{"formula": "LiNi2Si", "sg": "Fm-3m", "xc": "DFT-r2SCAN", "enthalpy of formation [eV/atom]": -0.48}
{"formula": "La2Ti4O11", "sg": "P63", "xc": "DFT-r2SCAN", "enthalpy of formation [eV/atom]": -3.43}
{"formula": "CsMoOBr3F2", "sg": "P-1", "xc": "rev-vdW-DF2", "enthalpy of formation [eV/atom]": -1.71}
{"formula": "MnS (manganese sulfide)", "sg": "P63/mmc", "xc": "DFT-r2SCAN", "enthalpy of formation [eV/atom]": -1.09, "lab value": "MnS (amorphous): formation enthalpy = -213.8 kJ/mol (298.15 K, precipitated, pink)"}